Task: estimate the MS-B86bl result for Ti₃TaSe₆Te₂ [P2/m].
Answer: density of states within about 0.4 eV of the Fermi level 0.418 states/eV per atom

Task: estimate the MS2 result for Ca₂SnF₈ [C2/m].
Answer: mean electron mass 0.72 m_e

Task: estimate the mBEEF result for ordered Cd₀.₅Zn₀.₅Se₀.₅Te₀.₅ [R3m].
Answer: energy of formation -0.54 eV/atom

Q: What does r²SCAN+D3(BJ)+SOC give for Cu₂HfAs₂ [P3̄m1]?
A: The density of states within about 0.2 eV of the Fermi level is 0.123 states/eV per atom.

Q: What does PET-MAD-S 1.6+D3(BJ) (machine-learned potential) give for NaGeSb [P3m1] (remark: without LO-TO splitting)?
A: The top optical phonon is 220 cm-1.

Task: estimate the LDA result for CdIn₂SiAs₂P₂ [Fmm2].
Answer: mean electron mass 0.06 m_e

Q: What does LDA give for ordered Ga₁.₅Al₀.₅NP [P3m1] (remark: doubtful: it includes the strain energy of another functional's geometry)?
A: The energy of formation is -0.38 eV/atom.

Q: What does optB88-vdW give for TiNiCuAl [P-6m2]?
A: The density of states within about 0.2 eV of the Fermi level is 0.690 states/eV per atom.